First-principles data

We ran RPBE ΔSCF on r²SCAN+rVV10 geometries on a surface Cu atom (bonded to 9 Cu, and to S of the adsorbate; 0.1 Å above the adsorbate-free surface's top heavy atom; one of 3 alike) beside intact adsorbed SH on clean (111) surface of copper (adsorbed at an areal density of 1.14/nm²) and found that its Cu 2p3/2 BE (vs. EF, one-point calibration to experiment) is 932.76 eV and its XPS chemical shift of Cu 2p3/2 from the substrate component is -0.05 eV.